Computed values

rev-vdW-DF2 gives a parallel bilayer of GeI2 in AbC AbC stacking (sites lettered from the bottom, anions in capitals) (remark: not checked against measurements; sensitive to the choice of valence shells) a distance from the top atomic plane of the lower layer to the bottom atomic plane of the upper layer of 3.359 Å. optB86b-vdW predicts that ZrSSe(S-Zr-Se)/ZrS₂ in AbC AbC stacking, ZrSSe on top and its atoms listed from the bottom (sites lettered from the bottom, anions in capitals, strained to a common lattice) (remark: not checked against measurements; sensitive to the choice of valence shells) has a distance from the top atomic plane of the lower layer to the bottom atomic plane of the upper layer of 2.922 Å.